Computed values

With HSE06 hybrid DFT, we obtain for Cu16 Fe1 S32 Sn8 Zn7 (I-4, no. 82) a theoretical band gap of 1.29 eV.